Computed values

Al5 Sc4 Zr1 (space group P4/mmm, #123) was studied in DFT-r2SCAN, where its interband contribution to ε_2 at 3 eV equals 13 and its interband contribution to ε_2 at 5 eV equals 4.8.
Within DFT-r2SCAN, Mg4Al3 (space group P6/mmm) is found to have an interband contribution to ε_2 at 3 eV of 5.3 and an interband contribution to ε_2 at 5 eV of 1.2.
ScZr2Rh5 (space group Pbam) was studied in DFT-r2SCAN, where its interband contribution to ε_2 at 0.5 eV equals 63, its interband contribution to ε_2 at 0.75 eV equals 37, its interband contribution to ε_2 at 1 eV equals 32, its interband contribution to ε_2 at 1.25 eV equals 31, its interband contribution to ε_2 at 1.5 eV equals 30 and its interband contribution to ε_2 at 2 eV equals 25.
Within DFT-r2SCAN, Fe4 Ta3 Ti1 (space group P4/mmm, #123) is found to have an interband contribution to ε_2 at 3 eV of 21 and an interband contribution to ε_2 at 5 eV of 14.
C1 Pd1 Ru1 Y2 (space group P4/mmm, #123) was studied in DFT-r2SCAN, where its interband contribution to ε_2 at 3 eV equals 9.5 and its interband contribution to ε_2 at 5 eV equals 6.9.
Ga3 Ni3 Zn1 (space group R-3m, #166) was studied in DFT-r2SCAN, where its interband contribution to ε_2 at 0.5 eV equals 40, its interband contribution to ε_2 at 0.75 eV equals 21, its interband contribution to ε_2 at 1 eV equals 15, its interband contribution to ε_2 at 1.25 eV equals 8.8, its interband contribution to ε_2 at 1.5 eV equals 6.5 and its interband contribution to ε_2 at 2 eV equals 8.2.
Within DFT-r2SCAN, Mg2 Pd5 Sb1 (space group Pbam, #55) is found to have an interband contribution to ε_2 at 3 eV of 8.8 and an interband contribution to ε_2 at 5 eV of 5.7.
Within DFT-r2SCAN, Al2 Ga4 Zn5 (space group C2/m, #12) is found to have an interband contribution to ε_2 at 3 eV of 11 and an interband contribution to ε_2 at 5 eV of 2.1.
Within DFT-r2SCAN, Bi2 C1 Sc4 (space group I4/mmm, #139) is found to have an interband contribution to ε_2 at 3 eV of 13 and an interband contribution to ε_2 at 5 eV of 10.
Within DFT-r2SCAN, Ti1 Zn13 (space group C2/m, #12) is found to have an interband contribution to ε_2 at 3 eV of 20 and an interband contribution to ε_2 at 5 eV of 3.8.
Within DFT-r2SCAN, La1 Pd1 Rh1 Sb1 Sn1 (space group P4/nmm, #129) is found to have an interband contribution to ε_2 at 0.5 eV of 56, an interband contribution to ε_2 at 0.75 eV of 31, an interband contribution to ε_2 at 1 eV of 23, an interband contribution to ε_2 at 1.25 eV of 17, an interband contribution to ε_2 at 1.5 eV of 12 and an interband contribution to ε_2 at 2 eV of 9.5.
Ir2 Rh5 Zn1 (space group I4/mmm, #139) was studied in DFT-r2SCAN, where its interband contribution to ε_2 at 0.5 eV equals 218, its interband contribution to ε_2 at 0.75 eV equals 148, its interband contribution to ε_2 at 1 eV equals 107, its interband contribution to ε_2 at 1.25 eV equals 73, its interband contribution to ε_2 at 1.5 eV equals 53 and its interband contribution to ε_2 at 2 eV equals 34.